DFT results

r2SCAN+rVV10 predicts that a free-standing (001) film of 6 cation layers cut from polar orthorhombic (Pca21) Hf0.5Zr0.5O2 (polar axis c, Hf and Zr in alternate planes, with 1 × (O replaced by 2 Cl) on each face per 26 Å² cell, faces named by its polarization as cut) (remark: not checked against measurements) has an E_rel of the parent crystal (reference: bulk monoclinic P21/c) of 39.3 meV per cation.

r2SCAN+rVV10 predicts that polar Pca2₁ HfO₂ containing Mg on 3.12% of cation sites together with compensating O-site vacancies on 1.56% of O sites ((001) film at 0% biaxial strain, one quasi-random Hf31MgO63 cell) (remark: not checked against measurements) has an εr^S (static, mean) of 20.7, an εzz^S (static, z along the film normal) of 21.6, a direction-averaged optical permittivity of 4.66, a low-frequency dielectric constant along [100], the long axis, at constant strain of 18.4, a κ along b (static, fixed strain) of 22.1 and a static dielectric constant parallel to the polarization axis c at constant strain of 21.6.

r2SCAN molecular dynamics gives the recoil ejection of CuCl from the surface of initially bare Cu(111), then modified (added Cl: 1.5 per nm²) (kick along the outward normal to the group CuCl as a whole with ligands that it shared with its neighbours, which has 9 Cu-Cu and 2 Cl-Cu bonds to the surface and whose Cu lies 1.84 Å below the highest atom, 0.66 nm² cell at 0 K, one trajectory after a recoil of 4.85 eV) a ΔE_pot(t = 16.97 fs) of 0.55 eV, a ΔE_pot(t = 35.24 fs) of 1.24 eV, a ΔE_pot(t = 57.7 fs) of 2.06 eV, a ΔE_pot(t = 81.33 fs) of 2.86 eV, a ΔE_pot(t = 110.09 fs) of 3.63 eV and a ΔE_pot(t = 150.28 fs) of 4.00 eV.

r2SCAN meta-GGA gives an N vacancy in a stack of orthorhombic Hf0.5Zr0.5O2 between TiN(111) electrodes with 5.6 more O per nm² (3.5 Å inside the electrode from interface 1, at a site bonded to 6 Ti, 6.3×10¹³ per cm²) (remark: one site in one model; the oxide holds a little charge at the Fermi level; only its sign was checked against measurements) a shift in electron barrier height (positive if the EWF increases) of -0.01 eV.

harmonic transition-state theory on r2SCAN+rVV10//rev-vdW-DF2 predicts that the reaction H2O* + O* → 2 OH* on Si-terminated tetragonal MoSi2(112) precovered with 14.5 O per nm² (1.24 nm² cell) (remark: the same calculation in rev-vdW-DF2 missed its lab check on clean surfaces' barriers; the surface itself rearranges; the layer rearranges into a lower form than its reference; the layer has a lower arrangement that the search missed; may include a further rebuilding of the surface) has a log10 of the site-normalized backward rate constant in s⁻¹ at unit coverages, 300 °C of 12.0.

HSE06 on r2SCAN geometries gives an O atom (bonded to 3 In and 1 Zn; to 2 In and 1 Zn without the defect; 3.92 Å from the defect) at an O vacancy holding one H (charge -1; as H on metal; the missing O was bonded to 3 In and 1 Ga; nearest metals Ga at 1.9 Å, In at 2.6 Å, In at 2.7 Å, In at 3.1 Å and Ga at 3.2 Å) in amorphous InGaZnO4 of low density (5.53 g/cm³) (remark: such values missed their lab check; a learned potential made the glass; metals trap two of the electrons, and in HSE06 such forms are almost never as stable as charge +1; includes a lasting rearrangement of the glass; the sign means little, as η is near 1) a C_Q(¹⁷O) of -2.64 MHz.

r2SCAN-D4//ωB97X-D3(BJ) gives the gas-phase dissociation Al(NMe2)2 → Al(NMe2) + NMe2 (remark: not checked against measurements) a 0 K bond dissociation energy of 2.06 eV.

detailed balance with unit sticking on rev-vdW-DF2 predicts that Ir(MeCp)(chd) adsorbed on Ir(211) (chd: 1,3-cyclohexadiene) (remark: this method missed its lab check on binding energies; some starts fell apart, so it may be short-lived) has a log10(k_des/s⁻¹) at 200 °C of -33.0, a log10(k_des/s⁻¹) at 300 °C of -23.8 and a log10(k_des/s⁻¹) at 400 °C of -17.4.